compound; symmetry; functional; remark; net magnetization [μ_B/atom]; observed
Mn2Rh3Sb; P-3m1, #164; r2SCAN meta-GGA; -; 1.67; -
YNiGe2; Immm, #71; r2SCAN meta-GGA; -; 0.00; -
cesium tin chloride; R3m, #160; r2SCAN+rVV10; -; 0.00; -
RuOsVO6; P4_2nm, #102; r2SCAN meta-GGA; -; 0.21; -
Ba2LaFe3O9; P-3m1, #164; r2SCAN meta-GGA; -; 0.00; -
rubidium metavanadate; Pbcm, #57; r2SCAN meta-GGA; -; 0.00; -
europium fluorochloride; Pnma, #62; r2SCAN meta-GGA; the magnetic order is undecided; 2.33; -
manganese(III) oxychloride; Pmmn, #59; DFT (PBE); -; 1.33; -
GdMg6Rh3; P6/mmm, #191; r2SCAN meta-GGA; -; 0.00; -
Ag2VF8; P-1, #2; r2SCAN+U; the magnetic order is undecided; 0.09; -
TaSF3; Immm, #71; r2SCAN+rVV10; -; 0.00; -
manganese chromate; P2_1/c, #14; HSE06 hybrid DFT; -; 0.83; Mn0.5Cr0.5O2 (alloy, orthorhombically distorted rutile, CaCl2 type, Pnnm): saturation moment per atom = 0.107 μB
strontium iodide; Pbca, #61; r2SCAN meta-GGA; -; 0.00; -
TiV2O7; Amm2, #38; r2SCAN meta-GGA; -; 0.00; -
LuRhF8; Cccm, #66; r2SCAN meta-GGA; -; 0.00; -
CuAuIn2Se4; P-42m, #111; r2SCAN+rVV10; -; 0.00; -